We ran HSE06 on r²SCAN geometries on an O atom (bonded to 2 Ga and 1 Zn; 3.44 Å from the defect) at interstitial H (charge -1; as a hydroxyl; nearest metals Zn at 2.4 Å, Zn at 2.4 Å, Ga at 2.5 Å, In at 2.9 Å and Ga at 2.9 Å) in underdense amorphous InGaZnO₄ of density 5.53 g/cm³ (remark: such values missed their lab check; a learned potential made the glass; metals trap two of the electrons, and in HSE06 such forms are almost never as stable as charge +1; includes a lasting rearrangement of the glass) and found that its ¹⁷O quadrupolar coupling constant C_Q is 4.80 MHz.